Computed values

formula & symmetry & system & method & result & measured \\
\hline
orthorhombic magnesium silicon nitride & Pna2$_1$ & - & r2SCAN & crystallographic density D$_x$ 3.16 g/cm3; formation energy ΔE$_{cp}$ relative to the most competing phases -216 meV per atom; atomization energy per atom 5.36 eV/atom & density 3140 kg/m³ (ceramic, 300 K) \\
MoSi2-type Ti$_2$Zn & I4/mmm & - & derived from VASP (r2SCAN) and from the RPA on formation and cohesion (on r2SCAN's orbitals) & RPA correction to the DFT formation energy 0.013 eV/atom & - \\
zircon-type scandium vanadate & - & - & r2SCAN & G 47 GPa; Young modulus 129 GPa & - \\
Li$_2$HgSnSe$_4$ & I$\bar{4}$2m & - & HSE06 & calculated smallest direct gap 1.75 eV; bandgap calculated with spin–orbit coupling (SOC) 1.62 eV & Li2HgSnSe4 (Pmn21): band gap 1.93 eV (single crystal) \\
Bi$_3$Te$_2$S & P$\bar{3}$m1 & - & HSE06 & calculated bandgap 0.0 eV & - \\
FeIr$_8$ & I4/mmm & - & r2SCAN & G 204 GPa; Young modulus 511 GPa & - \\
CdInAsS & R3m & - & r2SCAN & magnetic moment 0.0 μB per atom & - \\
Bi2FeGaO6 & P1 & - & HSE06 & calculated smallest direct gap 3.34 eV; crystallographic density D$_x$ 7.87 g/cm3; formation energy ΔE$_{cp}$ relative to the most competing phases 29 meV per atom & - \\
SrY$_2$Rh$_9$ & R$\bar{3}$m & - & r2SCAN & magnetic moment 0.0 μB per atom & - \\
perovskite cesium calcium hydride & Pm$\bar{3}$m & - & derived from the RPA on formation and cohesion (on r2SCAN's orbitals) & random-phase approximation (RPA) formation energy E$_f$ normalized per H atom -0.865 eV & - \\
TiVGeC (01$\bar{1}$1) & P$\bar{3}$m1 & - & r2SCAN & surface energy 2.1 J/m2 & - \\
YAl (211) & Pm$\bar{3}$m & - & r2SCAN & workfunction 3.1 eV & - \\
ordered Mg$_{0.75}$Zn$_{0.25}$S & P$\bar{4}$3m & - & HSE06 & calculated bandgap 4.1 eV & - \\
Li$_3$Ca$_2$SbO$_6$ & C2/m & - & r2SCAN & crystallographic density D$_x$ 3.90 g/cm3; formation energy ΔE$_{cp}$ relative to the most competing phases 4 meV per atom; atomization energy per atom 4.79 eV/atom & - \\
nickel pyrovanadate & P2$_1$/c & - & r2SCAN+U & G 58 GPa; Young modulus 150 GPa & - \\
Na$_2$CoGaO$_4$ & P2$_1$ & - & HSE06 & calculated bandgap 3.2 eV & - \\
PZT 20/80 (210) & P4 & - & r2SCAN+rVV10 & surface energy 1.1 J/m2 & - \\
Ag$_2$MgGeS$_4$ & I$\bar{4}$ & - & HSE06 & calculated bandgap 2.5 eV & - \\
BaTe2O6 & Cmcm & - & r2SCAN+rVV10 & enthalpy of formation -1.8 eV/atom & - \\
sulvanite Cu$_3$VS$_4$ & - & - & r2SCAN & incompressibility 47 GPa & - \\
Li3RhAl4 & I4/mmm & (114) surface & r2SCAN & surface energy 1.1 J/m2 & - \\
Cs$_2$LiScCl$_6$ (01$\bar{1}$2) & R$\bar{3}$m & - & r2SCAN & E$_{vac}$ − E$_{VBM}$ 6.6 eV & - \\
Ag2I3Br & P-1 & (021) surface & r2SCAN+rVV10 & surface energy 0.2 J/m2 & - \\
KNa$_2$PS$_4$ & I$\bar{4}$2m & - & r2SCAN & crystallographic density D$_x$ 2.03 g/cm3; atomization energy per atom 3.37 eV/atom & - \\